Simulation summary

Task: estimate the r2SCAN+rVV10 result for a surface Ru atom (bonded to 4 H and 9 Ru, and to Si of the adsorbate; 0.3 Å above the adsorbate-free surface's top heavy atom; one of 2 alike) beside intact adsorbed SiH3(NMe2) on Ru(0001), with a full layer of H in fcc hollows (coverage 0.99 per nm²).
Answer: smallest bonded Ru–H distance 1.66 Å, maximum bond distance r_max(Ru–H) 1.94 Å, minimum bond distance r_min(Ru–Ru) 2.70 Å, largest bond length d(Ru–Ru) 2.87 Å and Ru–Si bond length to the adsorbate 2.37 Å